{"formula": "the reaction IrCl3* + Si* → IrCl2* + SiCl* on Si-terminated IrSi(011) (axes b < a < c) precovered with 7.6 Si per nm²", "case": "1.57 nm² cell", "xc": "optB88-vdW//rev-vdW-DF2", "remark": "the same calculation in rev-vdW-DF2 missed its lab check on clean surfaces' barriers; an adsorbed state may be short-lived; it may split as it lands; the surface itself rearranges", "ΔE‡ from the separately adsorbed reactants [eV]": 0.93}
{"formula": "O vacancy near the interfaces of Hf0.5Zr0.5O2 over SiO2 on Si(001)", "case": "2.1 Å into the amorphous SiO2 from interface 2, the first interface of SiO2 with Hf0.5Zr0.5O2, at a site bonded to 2 Si", "xc": "TASK", "remark": "one site in one model; shallow levels aren't counted", "stable charge q for EV ≤ EF ≤ EC of Si [e]": 0.00}
{"formula": "wurtzite AlN", "sg": "P6_3mc, #186", "case": "Hf dopant on an Al site neighboring a N monovacancy, spin magnetic moments of 1 and 0 μB in charge states +3 and +2, respectively", "xc": "DD-r2SCAN", "remark": "the pair isn't bound at some charges; such barriers missed their lab check, and real ones can be far lower", "classical thermal barrier for hole capture from the 1D configuration-coordinate model, starting charge state +2 [eV]": 0.00, "Marcus hole-capture barrier, q = +2 [eV]": 0.00}
{"formula": "C", "sg": "Fd-3m, #227", "case": "30° Shockley partial dislocation with an Li interstitial, Burgers vector 1/6⟨112⟩, line along ⟨110⟩, glide plane (111), core structure: glide set, with its core atoms paired along the line, one defect per 10.1 Å of line", "xc": "r²SCAN", "shortest interatomic distance to Li at the core in charge state +1 [Å]": 1.77, "q_Löwdin(Li) at the dislocation core, defect charge q = +1 [e]": 0.83, "distance r from the core center, most stable site, charge state +1 [Å]": 0.1, "excess Voronoi volume, in the undecorated dislocation core, of the lowest-energy site for defect charge +1 [%]": 7.5}